Calculated properties

Q: What does GGA-PBEsol give for KBaSb [F-43m]?
A: The formation enthalpy is -0.8 eV atom⁻¹.

Q: What does r2SCAN meta-GGA give for ordered Si0.4375Ge0.5625 [P3m1, No. 156] (+0.8% [0001] uniaxial strain)?
A: The unit cell dimension a is 3.914 Å, the c-axis lattice parameter is 26.09 Å, the crystal density is 4.079 g/cm³, the average distance from each atom to its closest neighbor is 2.403 Å, the distance from silicon to the closest atom in its first coordination shell is 2.379 Å and the maximum first-shell bond length around silicon is 2.429 Å.

Task: estimate the PBEsol+D4 result for KAlSbH [R3m, No. 160].
Answer: cell volume per atom 25 Å3/atom

Q: What does r2SCAN+D3(BJ) give for SrMgAgSn2 [I-4m2, No. 119]?
A: The calculated energy gap is 0.0 eV.

Q: What does GGA-PBEsol give for CdZn4O2Te3 [R3m, No. 160]?
A: The average DOS within approximately ±0.2 eV of the Fermi level is 0.132 states/eV per atom.

Q: What does PBEsol+DMFT give for Ti2TaAl3 [P2/m]?
A: The largest local d moment surviving at long times in the paramagnet is 0.215 Bohr magnetons, the highest instantaneous on-site magnetic moment of the d electrons is 1.639 Bohr magnetons and the quasiparticle mass enhancement 1/Z is 1.185.

Task: estimate the r2SCAN meta-GGA result for GaAl2Sb3 [Imm2] (remark: without LO-TO splitting).
Answer: highest Γ-point phonon frequency 318 cm⁻¹

Q: What does GGA-PBEsol give for Ni3Al2Bi [P-6m2, No. 187] (remark: without LO-TO splitting)?
A: The highest Γ-point phonon frequency is 312 cm⁻¹.